First-principles data

## NpIr$_2$Si$_2$(100) slab (#129), 4.1 Å thick film
GGA-PBEsol results
remark: not the ground state
magnetic moment: 0.68 μB/atom